DFT results

PtSe4Zr, nanosheet; PET-MAD-S 1.6 (machine-learned potential) (remark: doubtful: the cell and its end members may not have kept one structure); ΔE_mix vs. isostructural 2D PtSe2 and 2D ZrSe2 96.31 meV/atom